1. Au2SbSe (Cm, #8): r²SCAN reflectance (450 nm) 46 %, reflectance (550 nm) 44 %, reflectance (633 nm) 43 %, reflectance (650 nm) 42 %
2. Sn3P4 (C2/m): HSE06 calculated band gap 0.00 eV
3. CaAs2S4 (P1, #1): r2SCAN+SOC valence spin splitting 23 meV, conduction spin splitting 19 meV
4. Zr3Sc2C4 (C2/m, #12): r²SCAN log moment slope with log volume 4.75, hydrostatic bulk modulus 157 GPa
5. Nb8LiO10 (I4_1/amd, #141): r²SCAN mean Bader basin volume (Li) 3.1 Å³, mean Bader basin volume (Nb) 12.8 Å³, mean Bader basin volume (O) 13.0 Å³
6. PdCuLi2Cl6 (P1, #1): r²SCAN nearest neighbours (Cu–Cl) 2.23 Å, nearest neighbours (Pd–Cl) 2.31 Å, nearest neighbours (Li–Cl) 2.41 Å
7. Ca2RuRhSi2 (P-4m2): r²SCAN absorption of a small sphere in water (400 to 700 nm) 21 μm²/μm³, absorption of a small sphere in water (700 to 1350 nm) 5.4 μm²/μm³
8. Pd12Sr2P7 (P-3, #147): r²SCAN electrons per atom (filled shells, Pd 4d) 9.2, band centre from the Fermi level (filled shells, Pd 4d) -3.69 eV, electrons per atom (filled shells, P 3p) 3.7, band centre from the Fermi level (filled shells, P 3p) -4.55 eV
9. Ni7Zr3As4 (C2/m, #12): r²SCAN volume 13.9 Å³/atom
10. Mo6CsTe7 (R-3, #148): r2SCAN+rVV10 electrons per atom (filled shells, Cs 5p) 6.0, band centre from the Fermi level (filled shells, Cs 5p) -9.08 eV, electrons per atom (filled shells, Mo 4d) 5.3, band centre from the Fermi level (filled shells, Mo 4d) -2.47 eV, electrons per atom (filled shells, Te 5s) 1.8, band centre from the Fermi level (filled shells, Te 5s) -11.39 eV
11. MgNbNi6 (P4/mmm): r²SCAN net magnetic moment 0.06 μB/atom
12. Ba2UO10P2 (P-1, #2): r²SCAN elastic constant (C45) -6.9 GPa, elastic constant (C46) 0.7 GPa, elastic constant (C56) 7.5 GPa